vdW-DF run on LaYO₃ (P3m1), neutral yttrium-on-lanthanum antisite defect (Y_La), 30-atom supercell, elemental reference states (remark: doubtful: it includes the strain energy of another functional's geometry) finished: ΔEf = -0.54 eV
PBE+D3(BJ) run on W₄Se₇Te (P3m1), neutral vacant tungsten site (Va_W) (site 2 of 4), 36-atom supercell, elemental reference states finished: ΔEf = 4.98 eV
r²SCAN run on Mg₃ZnO₄ (Pm3̄m), neutral vacant magnesium site (Va_Mg), 32-atom supercell, elemental reference states finished: ΔEf = 8.12 eV
PBEsol run on Cd₆Se₅Te (P3m1), neutral vacant selenium site (Va_Se) (site 2 of 5), 36-atom supercell, elemental reference states finished: ΔEf = 2.69 eV
SevenNet-l3i5+D3(BJ) (machine-learned potential) run on GaN, neutral vacant nitrogen site (Va_N), supercell size: 36 atoms, chemical potential limit: N-rich finished: ΔEf = 4.92 eV
MACE-MPA-0 (machine-learned potential) run on pyrite-type RuO₂, neutral nitrogen interstitial (Nᵢ), supercell size: 24 atoms, chemical potential limit: O-rich finished: ΔEf = 4.04 eV
LDA run on HfTiN2 (P-6m2), neutral B interstitial, 36-atom cell, from the pure elements (remark: doubtful: it includes the strain energy of another functional's geometry) finished: ΔEf = 3.59 eV
rev-vdW-DF2 run on TaNbCN (R3m), neutral vacant carbon site (Va_C), 28-atom supercell, elemental reference states (remark: doubtful: it includes the strain energy of another functional's geometry) finished: ΔEf = 1.28 eV
r²SCAN run on YSc₄Al₂N₇ (Cm), neutral vacant scandium site (Va_Sc) (site 4 of 4), 42-atom supercell, elemental reference states finished: ΔEf = 9.59 eV
BLYP run on Y₂ScInN₄ (I4/mmm), neutral native yttrium interstitial (Yᵢ), 32-atom supercell, elemental reference states (remark: doubtful: it includes the strain energy of another functional's geometry) finished: ΔEf = 8.02 eV
PET-OMat-S+D3(BJ) (machine-learned potential) run on WSSe (P3m1), neutral vacant sulfur site (Va_S) (site 2 of 4), 36-atom supercell, elemental reference states finished: ΔEf = 3.85 eV
PBE run on B₂AsSb (P4̄m2), neutral oxygen interstitial (Oᵢ), 32-atom supercell, elemental reference states finished: ΔEf = -0.96 eV
MACE-MPA-0 (machine-learned potential) run on InAlO₃ (R32), neutral vacant indium site (Va_In), 40-atom supercell, elemental reference states finished: ΔEf = 6.35 eV
RPBE run on GaAlO₃ (Cm), neutral vacant gallium site (Va_Ga) (6-fold site), 30-atom supercell, elemental reference states (remark: doubtful: it includes the strain energy of another functional's geometry) finished: ΔEf = 8.51 eV
PBE+rVV10L run on Sc₄InN₅ (C2/m), neutral lithium interstitial (Liᵢ), 30-atom supercell, elemental reference states (remark: doubtful: it includes the strain energy of another functional's geometry) finished: ΔEf = 2.37 eV
SevenNet-l3i5 (machine-learned potential) run on low quartz (SiO₂), neutral vacant oxygen site (Va_O), supercell size: 27 atoms, chemical potential limit: O-rich finished: ΔEf = 5.57 eV